First-principles data

[r2SCAN+rVV10] I4/mmm Mn2Au(001) on Pmn21 Ag3PS4(110) (remark: this method failed a lab check: work of separation): work of separation = 2.62 J/m²
[r2SCAN+rVV10] NiSb(0001) [P63/mmc]/Y3GaO6(110) [Cmc21] junction: shortest distance across = 1.90 Å, interface dipole = 1.82 eV
[r2SCAN+rVV10 with HSE06 band edges] fluorite-type SrF2(111)/Pd(001) interface: electron barrier = 4.11 eV
[r2SCAN+rVV10] CdGeAs2(101) [I-42d]/TiO2(110) [P42/mnm] junction: work of separation = 0.452 J/m², shortest distance across = 2.34 Å, interface dipole = -0.400 eV
[r2SCAN+rVV10 with HSE06 band edges] PbSe(100) [Fm-3m] grown on SrS(100) [Fm-3m]: valence offset (film less substrate) = 1.70 eV, conduction offset (film less substrate) = -1.41 eV
[r2SCAN+rVV10] Au(111) [Fm-3m]/Th3N4(0001) [R-3m] junction (remark: this method failed a lab check: work of separation): work of separation = 1.24 J/m²
[r2SCAN+rVV10] Fm-3m TiC(100) on Im-3m Li(100): work of separation = 1.68 J/m², shortest distance across = 2.03 Å, contact potential = 1.57 eV
[r2SCAN+rVV10] P-6m2 MoP(10-10) on Pnma Ca3SiO(001): shortest distance across = 2.78 Å, interface dipole = 3.13 eV
[r2SCAN+rVV10 with HSE06 band edges] LiC(011) [Immm] grown on CaMoO4(001) [I41/a]: valence offset (film less substrate) = 1.79 eV, conduction offset (film less substrate) = 1.61 eV
[r2SCAN+rVV10] FePt(100) [P4/mmm]/WC(10-10) [P-6m2] junction, coincidence cell 2: shortest distance across = 1.92 Å
[r2SCAN+rVV10] Nb(110)/single-layer HfSe2: unrelaxed work of separation = 1.76 J/m², spacing = 2.22 Å, work function of the contact = 4.70 eV, change of vacuum level on adding the sheet = 0.0675 eV
[r2SCAN+rVV10] Fm-3m CoSi2(110) on I-42d CaGeN2(110): shortest distance across = 1.75 Å, interface dipole = 1.85 eV